Simulation summary

vdW-DF2 gives WS2O (P6/mmm, no. 191) (remark: doubtful: it includes the strain energy of another functional's geometry) an enthalpy of mixing ΔH_mix from the P6/mmm end members WO3 and WS3 of -33.92 meV per atom.